DFT results

With ωB97M-V//ωB97X-D3(BJ), we obtain for gaseous SiH2Ph (name: dihydrido(phenyl)silicon) a Si 3p share of the orbital emptied by vertical ionization of 66 %, a C 2p share of the orbital emptied by vertical ionization of 20 %, a Si 3s share of the orbital emptied by vertical ionization of 8 %, a H 1s share of the orbital emptied by vertical ionization of 5 % and a root-mean-square radius of the orbital emptied by vertical ionization of 2.1 Å.
Calculations on Ge-doped InGaZnO4 (R3m, 25% of Ga sites substituted, 3.1×10²¹ cm⁻³) (layered Ga/Zn ordering, periodically repeated neutral impurities, r2SCAN lattice of the pure host crystal, spin-orbit coupling not included) with TASK on r2SCAN geometries (remark: not checked against measurements) yield a band velocity relative to the undoped band's (corrected for the array's band folding, at the Fermi surface) of 1.02, a spectral weight kept by the unfolded band (at the Fermi surface) of 91 %, a share of the band on Ge (at the Fermi surface) of 12 % and a share of the band on the replaced atom before doping (at the Fermi surface) of 4.8 %.